Compound & Space group & Theory & Remark & ε$_s$ & measured \\
\hline
rock-salt BaO & Fm-3m & GGA-PBEsol & - & 102.0 & static permittivity = 32.8 \\
monoclinic Hf$_2$ZrS$_4$Se$_2$ & C2/m, monoclinic & PBE+D3(BJ) & doubtful & 36.2 & - \\
tetragonal lithium nitride hydride & I4$_1$/a, tetragonal & GGA-PBEsol & - & 11.8 & - \\
ZnSnO3 & C2/m & GGA-PBE & doubtful & 14.4 & - \\
orthorhombic Sb$_2$S$_2$BrI & Pmn2$_1$, orthorhombic & PBE+D3(BJ) & - & 53.2 & - \\
trigonal Na$_2$BaMgPNO$_8$ & P3, trigonal & GGA-PBE & - & 11.5 & - \\
rutile (titania) & - & GGA-PBEsol & - & 424.9 & static permittivity = 104 (rutile, ceramic, microwave frequency) \\
NaLi3Nb4O12 & C2 & GGA-PBEsol & - & 18.7 & - \\
monoclinic YScAl$_4$N$_6$ & Cm, monoclinic & GGA-PBE & - & 69.7 & - \\
monoclinic Bi$_4$O$_4$IBr$_3$ & Pm, monoclinic & GGA-PBEsol & - & 26.1 & - \\
monoclinic AlGa$_5$P$_3$As$_3$ & Cm, monoclinic & GGA-PBEsol & doubtful & 13.4 & - \\
tetragonal potassium hydrogen fluoride & - & GGA-PBEsol & - & 6.0 & - \\